DFT results

Q: What does r2SCAN give for a (10-10)-oriented hexagonal ZrRhGa surface (P-62m) (12.5 Å film)?
A: The workfunction is 4.01 eV.

Task: estimate the optB86b-vdW result for a (110)-oriented cubic MgLaAgIn surface (F-43m) (12.9 Å film).
Answer: workfunction 3.63 eV

Q: What does r2SCAN give for a scandium substitutional on hafnium (Sc<sub>Hf</sub>) in tetragonal Hf<sub>2</sub>Ge (I4/mcm) (1 in 16)?
A: The substitution energy E<sub>sub</sub> is 0.26 eV.

Q: What does r2SCAN+SOC give for a lithium substitutional on gold (Li<sub>Au</sub>) (6-fold site) in rhombohedral YPdAu<sub>4</sub> (R3m) (1 in 16)?
A: The average DOS within approximately ±0.4 eV of the Fermi level is 0.387 states/eV per atom.

Task: estimate the rev-vdW-DF2 result for 1T-HfSe<sub>2</sub>.
Answer: m<sub>h</sub>* (harmonic average over directions) 0.280 m_0

Task: estimate the HISS result for NpI3 (Cmcm).
Answer: largest atomic spin magnetic moment 3.888 μB

Task: estimate the r2SCAN result for a tantalum substitutional on tin (Ta<sub>Sn</sub>) in Cr3Si-type Mo<sub>3</sub>Sn (1 in 8).
Answer: average DOS within approximately ±0.4 eV of the Fermi level 0.584 states/eV per atom

Task: estimate the r2SCAN result for Cs substituting for Ba in BaY2O4 (Fd-3m) (1 in 8).
Answer: a-axis length 9.984 angstrom, average distance from the dopant site to its 4 nearest neighbors 2.664 angstrom and relative change in volume per atom 0.845 %

Q: What does HSE06 give for monoclinic CaZrAs<sub>2</sub>O<sub>8</sub> (C2/m)?
A: The m<sub>h</sub>* (harmonic average over directions) is 2.382 m_0.

Task: estimate the OFR2 result for a tin substitutional on aluminum (Sn<sub>Al</sub>) in tetragonal SrTiPt<sub>2</sub>Al (I-4m2) (1 in 5).
Answer: average DOS within approximately ±0.4 eV of the Fermi level 0.868 states/eV per atom

Task: estimate the PET-OMat-S (machine-learned potential) result for NbNi2Si2 (I4/mmm).
Answer: minimum optical phonon frequency ω<sub>min</sub> at the Γ point (imaginary modes negative) 163.1 1/cm

Q: What does HSE06 give for a (100)-oriented orthorhombic KScRu<sub>2</sub>O<sub>6</sub> surface (Imm2) (8.4 Å film) (remark: doubtful: it includes the strain energy of another functional's geometry)?
A: The E<sub>surf</sub> is 1.02 J m-2.

Task: estimate the PBEsol result for a (001)-oriented orthorhombic BaHfSe<sub>3</sub> surface (Cmcm) (13.0 Å film).
Answer: IP 4.61 eV

Task: estimate the r2SCAN result for a molybdenum substitutional on hafnium (Mo<sub>Hf</sub>) in hexagonal Hf<sub>3</sub>V<sub>2</sub>Ge<sub>3</sub> (P6<sub>3</sub>/mcm) (1 in 12).
Answer: average DOS within approximately ±0.4 eV of the Fermi level 0.576 states/eV per atom

Q: What does r2SCAN give for an aluminum substitutional on gallium (Al<sub>Ga</sub>) in chalcopyrite CuGaSe<sub>2</sub> (1 in 8)?
A: The substitution energy E<sub>sub</sub> is -0.72 eV.

Task: estimate the r2SCAN result for a neutral nitrogen vacancy (V<sub>N</sub>) in orthorhombic Hf<sub>2</sub>ZrN (Pnna) (32-atom cell, from the pure elements) (remark: doubtful).
Answer: formation energy E<sub>f</sub> 4.20 eV